Calculated properties

At the GGA-PBEsol level, FeB₂N₃ (space group #155) (treated as non-magnetic) shows an atomic volume of 8.8 Å3/atom.